compound	space group	system	theory	result
Y3SeS2	P-3m1	Sc substituting for Y (next to 6 S), 1 in 12	PBEsol	density of states within about 0.4 eV of the Fermi level 0.472 states/eV per atom
tetragonal palladium chromium telluride PdCr2Te4	I41/amd, #141	-	LDA	density of states within about 0.4 eV of the Fermi level 0.604 states/eV per atom; spin polarisation near the Fermi level 23.04 %; largest spin moment on one atom 2.848 μB
tetragonal intermetallic MnFe5Ni6	P4/mmm, #123	platinum substitutional on nickel (site 2 of 3), doped with 16.7% platinum	rev-vdW-DF2	density of states within about 0.4 eV of the Fermi level 0.961 states/eV per atom; spin polarisation near the Fermi level -15.27 %; net spin moment of the cell 17.7 μB; largest spin moment on one atom 2.586 μB
tetragonal calcium iridium copper nitride Ca2IrCuN	P4/mmm, #123	neutral interstitial boron, 30 atoms per supercell	r2SCAN	density of states within about 0.4 eV of the Fermi level 0.312 states/eV per atom
monoclinic Sn5Ge8C	Cm, #8	indium substitutional on tin (site 5 of 5), site fraction 1/15	PBEsol	density of states within about 0.4 eV of the Fermi level 0.130 states/eV per atom
cubic rhodium nickel platinum germanide Rh4NiPt3Ge4	P-43m, #215	-	HSE06	density of states within about 0.4 eV of the Fermi level 0.322 states/eV per atom; highest zone-centre vibration of the computed cell 275.3 cm⁻¹; energy of mixing from RhPtGe and RhNiGe in the F-43m structure 8.830 meV/atom
orthorhombic intermetallic Ti3Co4Al	Fmmm, #69	-	r2SCAN+rVV10	density of states within about 0.4 eV of the Fermi level 0.416 states/eV per atom; spin polarisation near the Fermi level 86.26 %; largest spin moment on one atom 1.202 μB
tetragonal nickel germanide Ni8Ge	I4/mmm, #139	-	r2SCAN+rVV10	density of states within about 0.4 eV of the Fermi level 1.035 states/eV per atom; spin polarisation near the Fermi level -58.99 %; largest spin moment on one atom 0.589 μB